harmonic transition-state theory on rev-vdW-DF2 run on *CHCF2 → *CCF2 + *H over Rh(100) (remark: this method missed its lab check on barriers) finished: log10 of the forward rate constant in s⁻¹ (200 °C) = 10.8, log10 of the forward rate constant in s⁻¹ (300 °C) = 11.3, log10 of the forward rate constant in s⁻¹ (400 °C) = 11.6, log10 of the backward rate constant in s⁻¹ (300 °C, per site at unit coverages) = 5.9
harmonic transition-state theory on RPBE//rev-vdW-DF2 run on HCOOH* → HCOO* + H* step on the (0001) facet of Ru precovered with 1.3 hfac per nm², 1.59 nm² cell, hfac: hexafluoroacetylacetonate (remark: an adsorbed state may be short-lived) finished: log10 of the forward rate constant in s⁻¹ (200 °C) = 9.4, log10 of the forward rate constant in s⁻¹ (300 °C) = 10.1, log10 of the forward rate constant in s⁻¹ (400 °C) = 10.6